r²SCAN+rVV10 gives Al₂CS [R-3m, No. 166] (temperature: 300) a κph ∥ c (300 K, BTE, r2SCAN) of 3.71 W/m·K.
Boltzmann equation in r²SCAN gives ordered Ga₀.₂₅Al₀.₇₅As [P-43m, No. 215] (temperature: 300) a r2SCAN direction-averaged lattice thermal conductivity κL at 300 K of 48.7 W/m·K, a κ_lat along the lowest-conductivity axis (T = 300 K, BTE, r²SCAN) of 48.66 W/m·K, a ratio of maximum to minimum directional lattice thermal conductivity at 300 K from the Boltzmann transport equation with the r2SCAN functional of 1.00, a r2SCAN BTE mode-averaged phonon linewidth normalized by frequency at 300 K of 0.31 % and a coherence fraction κC/(κP + κC) at 300 K from r2SCAN BTE calculations of 0.52 %.
DFT-r2SCAN gives LiTi₃Pt₂O [Fd-3m, No. 227] a shear elastic modulus of 71 GPa and an E-modulus of 188 GPa.
DFT-HSE06 predicts that NaSbSe2 [C2/c] (carriers: both) has a smallest eigenvalue of the HSE06 hole effective mass tensor of 0.19 m₀, a largest eigenvalue of the HSE06 hole effective mass tensor of 0.76 m₀, an assured hole density-of-states effective mass (HSE06) of 0.31 m₀, a p-type Fermi surface complexity factor calculated with the HSE06 hybrid functional of 1.2, an assured hole Fermi surface complexity factor (HSE06) of 1.2 and a smallest HSE06 direct gap between the top two valence bands near the band edge of 0.74 eV.